Simulation summary

Within HSE06@PBE, wurtzite magnesium telluride [P6$_{3}$mc, hexagonal] (biaxial ε$_{∥}$ = -0.75%, (0001) plane) is found to have a calculated band gap of 3.2 eV. In the lab, unstrained MgTe (β, wurtzite, P63mc) shows a band gap of 3.49 eV (direct).
rock-salt lead telluride [Fm-3m, cubic] (+2.4% strain along the [001] axis, no transverse cell relaxation) was studied in PBE+SOC, where its calculated smallest direct gap equals 0.204 eV. In the lab, unstrained PbTe (rocksalt, Fm-3m) shows a smallest direct gap of 0.32 eV (300 K).
A 2D sheet of zirconium disulfide (ZrS$_{2}$) was studied in PBEsol, where its mean distance to the nearest neighbour equals 2.550 Å, its height between the outermost atoms equals 2.899 Å, its lattice constant a equals 3.633 Å and its mean distance from the Zr site to its 6 nearest neighbours equals 2.550 Å.
Within GLLB-SC, SrCaHf$_{2}$O$_{6}$ [I-42m, tetragonal] is found to have a hole mass (harmonic mean over directions) of 1.189 m_e.
Within PBE, HfZrTiN$_{3}$ [P3m1, trigonal] (ε_[0001] = +0.5%, uniaxial) is found to have a volume of 11 Å³/atom.
Within PBEsol, Au$_{3}$Ag$_{3}$Ga$_{2}$ [P-6m2, hexagonal] (with the lattice vectors of Au$_{3}$Ag$_{3}$Sn$_{2}$) is found to have a density of states within about 0.2 eV of the Fermi level of 0.406 states/eV per atom.
Within optB88-vdW, InGaSb$_{2}$ [P3m1, trigonal] is found to have a volume of 33 Å³/atom.
Within PBEsol, GaScNAs [P3m1, trigonal] is found to have a volume of 18 Å³/atom.
HfZrGe$_{2}$O$_{8}$ [I-4, tetragonal] (biaxial ε$_{∥}$ = -0.75%, (001) plane) was studied in HSE06@PBE, where its calculated band gap equals 5.9 eV.
SnWS2Se2 [P3m1] was studied in TPSS, where its density of states within about 0.2 eV of the Fermi level equals 0.232 states/eV per atom.
NaLiSO [P3m1] was studied in AM05, where its hole mass (harmonic mean over directions) equals 1.136 m_e.
Within PBE0, In$_{3}$P$_{2}$As [P3m1, trigonal] is found to have a calculated smallest direct gap of 1.666 eV.